DFT results

Compound & System & Theory & Remark & Ground-state Bader charge of Mo [e] & Bader charge on core-ionised Mo, counting the hole's positive charge [e] & max–min spread in initial-state Mo 3d5/2 chemical shifts among like atoms [eV] \\
\hline
bare Mo(110) & surface Mo atom (bonded to 10 Mo, and to O of the adsorbate; 0.1 Å above the adsorbate-free surface's top heavy atom; one of 5 alike) beside reacted MeSO3H (split into CH3OS (on Mo), O (on Mo) and OH (on Mo)), coverage 0.89 per nm² & r2SCAN on r2SCAN+rVV10 geometries & other products may be lower & 0.33 & -0.12 & 0.24 \\